At the GGA-PBEsol level, a (100) slab of epsilon-hafnium(II) hydride [I4/mmm, #139] (t_film = 5.2 Å) shows a specific surface energy of 2.15 J/m^2.